{"compound": "amorphous In-Zn-O with In:Zn = 2:1", "system": "H atom (of a hydroxyl; nearest O at 0.979 and 2.22 Å; its O has Zn at 1.96 Å (which has 4 O), Zn at 2.06 Å (4 O), In at 2.24 Å (5 O)) at interstitial H (charge -1; as a hydroxyl; nearest metals Zn at 2.2 Å, In at 2.3 Å, In at 2.4 Å, In at 2.6 Å and Zn at 2.7 Å)", "method": "LAK on r2SCAN geometries", "remark": "such values missed their lab check, which had only other elements; a learned potential made the glass; it may ionize in a larger cell; metals trap two of the electrons, and in HSE06 such forms are almost never as stable as charge +1; includes a lasting rearrangement of the glass", "quadrupole coupling C_Q of ²H [MHz]": 0.253, "field-gradient asymmetry η": 0.09}
{"compound": "amorphous Ga-Zn oxide (Ga:Zn = 1:1)", "system": "H atom (neighbours Ga at 1.65 Å (which has 3 O), Zn at 2.05 Å (3 O), Zn at 2.11 Å (3 O); nearest O at 2.82 and 2.90 Å) at an O vacancy holding two H (charge +2; as one H on metal and a hydroxyl; the missing O was bonded to 1 Ga and 2 Zn; nearest metals Ga at 1.7 Å, Zn at 2.1 Å, Zn at 2.1 Å, Zn at 2.9 Å and Zn at 3.8 Å)", "method": "LAK on r2SCAN geometries", "remark": "such values missed their lab check, which had only other elements; a learned potential made the glass", "quadrupole coupling C_Q of ²H [MHz]": 0.057, "field-gradient asymmetry η": 0.49}
{"compound": "amorphous InGaZnO4 of low density (4.75 g/cm³)", "system": "H atom (of a hydroxyl; nearest O at 0.972 and 2.22 Å; its O has Zn at 1.93 Å (which has 4 O), In at 2.06 Å (5 O)) at interstitial H (charge -1; as a hydroxyl; nearest metals In at 2.5 Å, Zn at 2.7 Å, Zn at 2.7 Å, In at 3.6 Å and Ga at 3.6 Å)", "method": "LAK on r2SCAN geometries", "remark": "such values missed their lab check, which had only other elements; a learned potential made the glass; metals trap two of the electrons, and in HSE06 such forms are almost never as stable as charge +1", "quadrupole coupling C_Q of ²H [MHz]": 0.275, "field-gradient asymmetry η": 0.06}
{"compound": "amorphous In-Ga oxide (In:Ga = 1:2)", "system": "H atom (neighbours Ga at 1.58 Å (which has 4 O); nearest O at 2.64 and 2.66 Å) at an O vacancy holding one H (charge +1; as H on metal; the missing O was bonded to 3 Ga; nearest metals Ga at 1.9 Å, Ga at 2.3 Å, Ga at 2.7 Å, Ga at 2.9 Å and Ga at 2.9 Å)", "method": "LAK on r2SCAN geometries", "remark": "such values missed their lab check, which had only other elements; a learned potential made the glass", "quadrupole coupling C_Q of ²H [MHz]": 0.075, "field-gradient asymmetry η": 0.10}
{"compound": "amorphous In-Ga oxide (In:Ga = 1:1)", "system": "H atom (neighbours Ga at 1.57 Å (which has 3 O); nearest O at 2.66 and 2.69 Å) at an O vacancy holding one H (charge +1; as H on metal; the missing O was bonded to 1 In and 2 Ga; nearest metals Ga at 1.9 Å, In at 2.3 Å, Ga at 2.8 Å, In at 3.5 Å and In at 3.6 Å)", "method": "DFT (r2SCAN)", "remark": "such values missed their lab check, which had only other elements; a learned potential made the glass", "quadrupole coupling C_Q of ²H [MHz]": 0.078, "field-gradient asymmetry η": 0.05}
{"compound": "amorphous oxide with a metal composition of In:Ga:Zn = 1:4:1", "system": "H atom (of a hydroxyl; nearest O at 0.970 and 2.35 Å; its O has Ga at 1.89 Å (which has 4 O), In at 2.35 Å (6 O), Zn at 2.38 Å (5 O)) at interstitial H (charge +1; as a hydroxyl; nearest metals Ga at 2.4 Å, In at 2.7 Å, Ga at 3.0 Å, Zn at 3.1 Å and Ga at 3.4 Å)", "method": "HSE06 on r2SCAN geometries", "remark": "such values missed their lab check, which had only other elements; a learned potential made the glass", "quadrupole coupling C_Q of ²H [MHz]": 0.289, "field-gradient asymmetry η": 0.07}
{"compound": "amorphous Ga-Zn oxide (Ga:Zn = 5:1)", "system": "H atom (of a hydroxyl; nearest O at 1.089 and 1.32 Å; its O has Ga at 1.82 Å (which has 4 O), Ga at 1.85 Å (4 O)) at an O vacancy with two H 2.7 and 4.2 Å away (charge +2; as one H on metal and a hydroxyl; the missing O was bonded to 3 Ga; the metals nearest to the vacant site are Ga at 2.0 Å, Ga at 2.1 Å, Ga at 2.4 Å, Ga at 2.8 Å and Ga at 3.4 Å)", "method": "HSE06 on r2SCAN geometries", "remark": "such values missed their lab check, which had only other elements; a learned potential made the glass", "quadrupole coupling C_Q of ²H [MHz]": 0.072, "field-gradient asymmetry η": 0.34}
{"compound": "amorphous In-Zn oxide (In:Zn = 1:2)", "system": "H atom (of a hydroxyl; nearest O at 1.028 and 1.52 Å; its O has Zn at 1.95 Å (which has 4 O), Zn at 1.97 Å (4 O), Zn at 2.03 Å (4 O)) at interstitial H (charge +1; as a hydroxyl; nearest metals Zn at 2.3 Å, Zn at 2.4 Å, Zn at 2.6 Å, Zn at 2.6 Å and Zn at 2.6 Å)", "method": "LAK on r2SCAN geometries", "remark": "such values missed their lab check, which had only other elements; a learned potential made the glass", "quadrupole coupling C_Q of ²H [MHz]": 0.131, "field-gradient asymmetry η": 0.08}
{"compound": "Ga2O3 in the amorphous phase", "system": "H atom (of a hydroxyl; nearest O at 0.979 and 1.91 Å; its O has Ga at 2.05 Å (which has 6 O), Ga at 2.12 Å (5 O), Ga at 2.19 Å (5 O)) at interstitial H (charge +1; as a hydroxyl; nearest metals Ga at 2.5 Å, Ga at 2.5 Å, Ga at 2.6 Å, Ga at 2.8 Å and Ga at 2.8 Å)", "method": "LAK on r2SCAN geometries", "remark": "such values missed their lab check, which had only other elements; a learned potential made the glass", "quadrupole coupling C_Q of ²H [MHz]": 0.252, "field-gradient asymmetry η": 0.03}
{"compound": "amorphous oxide with a metal composition of In:Ga:Zn = 1:3:2", "system": "H atom (neighbours Ga at 1.55 Å (which has 3 O); nearest O at 2.32 and 2.51 Å) at interstitial H (charge -1; as H on metal; nearest metals Ga at 1.6 Å, Zn at 2.3 Å, Zn at 2.4 Å, Ga at 2.7 Å and Zn at 3.1 Å)", "method": "LAK on r2SCAN geometries", "remark": "such values missed their lab check, which had only other elements; a learned potential made the glass; usually not the lowest form at this charge", "quadrupole coupling C_Q of ²H [MHz]": 0.080, "field-gradient asymmetry η": 0.04}
{"compound": "amorphous oxide with a metal composition of In:Ga:Zn = 1:1:4", "system": "H atom (neighbours Zn at 1.65 Å (which has 3 O), Zn at 1.89 Å (4 O); nearest O at 2.49 and 2.59 Å) at an O vacancy with one H 2.1 Å away (charge -1; as H on metal; the missing O was bonded to 1 Ga and 2 Zn; the metals nearest to the vacant site are Ga at 1.5 Å, Zn at 1.6 Å, Zn at 1.9 Å, Ga at 3.3 Å and Zn at 3.4 Å)", "method": "DFT (r2SCAN)", "remark": "such values missed their lab check, which had only other elements; a learned potential made the glass; it may ionize in a larger cell; metals trap two of the electrons, and in HSE06 such forms are almost never as stable as charge +1", "quadrupole coupling C_Q of ²H [MHz]": 0.042, "field-gradient asymmetry η": 0.57}
{"compound": "amorphous oxide with a metal composition of In:Ga:Zn = 2:3:1", "system": "H atom (of a hydroxyl; nearest O at 0.989 and 1.82 Å; its O has Ga at 2.10 Å (which has 6 O), In at 2.29 Å (6 O), Zn at 2.32 Å (5 O)) at interstitial H (charge +1; as a hydroxyl; nearest metals Ga at 2.5 Å, Zn at 2.6 Å, Zn at 2.8 Å, In at 2.9 Å and In at 2.9 Å)", "method": "DFT (r2SCAN)", "remark": "such values missed their lab check, which had only other elements; a learned potential made the glass", "quadrupole coupling C_Q of ²H [MHz]": 0.224, "field-gradient asymmetry η": 0.05}
{"compound": "amorphous In-Ga-Zn oxide (In:Ga:Zn = 5:1:6)", "system": "H atom (of a hydroxyl; nearest O at 0.972 and 2.47 Å; its O has Zn at 2.02 Å (which has 4 O), In at 2.12 Å (5 O), In at 2.37 Å (6 O); H at 1.73 Å) at two interstitial H from a split H2 (charge 0; as one H on metal and a hydroxyl; the metals nearest to either H are Zn at 1.7 Å, Zn at 1.8 Å, In at 2.7 Å, Zn at 2.7 Å and Zn at 2.7 Å)", "method": "LAK on r2SCAN geometries", "remark": "such values missed their lab check, which had only other elements; a learned potential made the glass", "quadrupole coupling C_Q of ²H [MHz]": 0.279, "field-gradient asymmetry η": 0.01}
{"compound": "amorphous Ga-Zn-O with Ga:Zn = 1:2", "system": "H atom (neighbours Ga at 1.54 Å (which has 3 O); nearest O at 2.77 and 2.82 Å) at an O vacancy holding one H (charge -1; as H on metal; the missing O was bonded to 3 Ga; nearest metals Ga at 1.5 Å, Ga at 1.9 Å, Ga at 2.0 Å, Zn at 2.5 Å and Zn at 3.4 Å)", "method": "LAK on r2SCAN geometries", "remark": "such values missed their lab check, which had only other elements; a learned potential made the glass; it may ionize in a larger cell; metals trap two of the electrons, and in HSE06 such forms are almost never as stable as charge +1", "quadrupole coupling C_Q of ²H [MHz]": 0.082, "field-gradient asymmetry η": 0.02}
{"compound": "amorphous In-Ga-Zn oxide (In:Ga:Zn = 5:1:3)", "system": "H atom (neighbours In at 1.79 Å (which has 4 O), In at 2.08 Å (5 O); nearest O at 2.77 and 2.84 Å) at an O vacancy holding two H (charge +2; as one H on metal and a hydroxyl; the missing O was bonded to 2 In, 1 Ga and 1 Zn; nearest metals In at 2.2 Å, Zn at 2.2 Å, In at 2.3 Å, Ga at 2.3 Å and In at 3.4 Å)", "method": "HSE06 on r2SCAN geometries", "remark": "such values missed their lab check, which had only other elements; a learned potential made the glass", "quadrupole coupling C_Q of ²H [MHz]": 0.063, "field-gradient asymmetry η": 0.11}
{"compound": "amorphous Ga-Zn oxide (Ga:Zn = 2:1)", "system": "H atom (of a hydroxyl; nearest O at 1.000 and 1.66 Å; its O has Ga at 1.90 Å (which has 4 O), Ga at 1.93 Å (4 O)) at interstitial H (charge +1; as a hydroxyl; nearest metals Ga at 2.4 Å, Zn at 2.5 Å, Ga at 2.5 Å, Ga at 2.6 Å and Zn at 3.3 Å)", "method": "LAK on r2SCAN geometries", "remark": "such values missed their lab check, which had only other elements; a learned potential made the glass", "quadrupole coupling C_Q of ²H [MHz]": 0.191, "field-gradient asymmetry η": 0.11}
{"compound": "amorphous oxide with a metal composition of In:Ga:Zn = 4:1:1", "system": "H atom (neighbours Ga at 1.55 Å (which has 3 O); nearest O at 2.48 and 2.55 Å) at an O vacancy holding one H (charge -1; as H on metal; the missing O was bonded to 1 In and 2 Ga; nearest metals Ga at 1.6 Å, In at 1.7 Å, Ga at 2.1 Å, In at 3.5 Å and In at 3.6 Å)", "method": "HSE06 on r2SCAN geometries", "remark": "such values missed their lab check, which had only other elements; a learned potential made the glass; it may ionize in a larger cell; metals trap two of the electrons, and in HSE06 such forms are almost never as stable as charge +1", "quadrupole coupling C_Q of ²H [MHz]": 0.078, "field-gradient asymmetry η": 0.04}
{"compound": "amorphous In-Ga-O with In:Ga = 1:5", "system": "H atom (neighbours Ga at 1.69 Å (which has 4 O), Ga at 1.88 Å (4 O); nearest O at 2.39 and 2.42 Å) at an O vacancy holding one H (charge +1; as H on metal; the missing O was bonded to 4 Ga; nearest metals Ga at 1.9 Å, Ga at 2.1 Å, Ga at 2.5 Å, Ga at 2.7 Å and Ga at 3.0 Å)", "method": "LAK on r2SCAN geometries", "remark": "such values missed their lab check, which had only other elements; a learned potential made the glass; the structure isn't a minimum in HSE06; includes a lasting rearrangement of the glass", "quadrupole coupling C_Q of ²H [MHz]": 0.043, "field-gradient asymmetry η": 0.86}
{"compound": "amorphous oxide with a metal composition of In:Ga:Zn = 2:1:1", "system": "H atom (neighbours Ga at 1.61 Å (which has 5 O); nearest O at 2.53 and 2.60 Å) at interstitial H (charge -1; as H on metal; nearest metals Ga at 1.6 Å, In at 2.6 Å, Ga at 2.7 Å, Zn at 2.7 Å and Ga at 2.8 Å)", "method": "HSE06 on r2SCAN geometries", "remark": "such values missed their lab check, which had only other elements; a learned potential made the glass; usually not the lowest form at this charge", "quadrupole coupling C_Q of ²H [MHz]": 0.059, "field-gradient asymmetry η": 0.10}
{"compound": "amorphous oxide with a metal composition of In:Ga:Zn = 3:1:1", "system": "H atom (neighbours Zn at 1.62 Å (which has 3 O), In at 2.00 Å (5 O); nearest O at 2.52 and 2.53 Å) at an O vacancy with one H 3.9 Å away (charge -1; as H on metal; the missing O was bonded to 2 In and 1 Zn; the metals nearest to the vacant site are Ga at 1.1 Å, Zn at 1.8 Å, Zn at 2.0 Å, In at 3.3 Å and Zn at 3.4 Å)", "method": "HSE06 on r2SCAN geometries", "remark": "such values missed their lab check, which had only other elements; a learned potential made the glass; it may ionize in a larger cell; metals trap two of the electrons, and in HSE06 such forms are almost never as stable as charge +1", "quadrupole coupling C_Q of ²H [MHz]": 0.057, "field-gradient asymmetry η": 0.40}
{"compound": "amorphous In-Ga oxide (In:Ga = 3:1)", "system": "H atom (of a hydroxyl; nearest O at 1.027 and 1.47 Å; its O has In at 2.23 Å (which has 6 O), In at 2.24 Å (5 O), In at 2.35 Å (6 O)) at interstitial H (charge -1; as a hydroxyl; nearest metals In at 2.3 Å, In at 2.4 Å, In at 2.7 Å, In at 2.9 Å and In at 2.9 Å)", "method": "HSE06 on r2SCAN geometries", "remark": "such values missed their lab check, which had only other elements; a learned potential made the glass; metals trap two of the electrons, and in HSE06 such forms are almost never as stable as charge +1", "quadrupole coupling C_Q of ²H [MHz]": 0.134, "field-gradient asymmetry η": 0.15}
{"compound": "amorphous In-Zn-O with In:Zn = 5:1", "system": "H atom (of a hydroxyl; nearest O at 0.996 and 1.64 Å; its O has In at 2.28 Å (which has 6 O), In at 2.29 Å (6 O), In at 2.45 Å (6 O)) at interstitial H (charge -1; as a hydroxyl; nearest metals In at 2.6 Å, In at 2.8 Å, In at 2.8 Å, In at 2.8 Å and In at 2.8 Å)", "method": "HSE06 on r2SCAN geometries", "remark": "such values missed their lab check, which had only other elements; a learned potential made the glass; it may ionize in a larger cell; metals trap two of the electrons, and in HSE06 such forms are almost never as stable as charge +1; includes a lasting rearrangement of the glass", "quadrupole coupling C_Q of ²H [MHz]": 0.202, "field-gradient asymmetry η": 0.02}
{"compound": "amorphous oxide with a metal composition of In:Ga:Zn = 3:2:1", "system": "H atom (neighbours In at 1.69 Å (which has 4 O); nearest O at 2.07 and 2.71 Å) at an O vacancy holding one H (charge -1; as H on metal; the missing O was bonded to 2 In and 2 Ga; nearest metals Ga at 1.6 Å, Ga at 1.7 Å, In at 2.5 Å, In at 2.9 Å and In at 3.5 Å)", "method": "HSE06 on r2SCAN geometries", "remark": "such values missed their lab check, which had only other elements; a learned potential made the glass; metals trap two of the electrons, and in HSE06 such forms are almost never as stable as charge +1; includes a lasting rearrangement of the glass", "quadrupole coupling C_Q of ²H [MHz]": 0.069, "field-gradient asymmetry η": 0.06}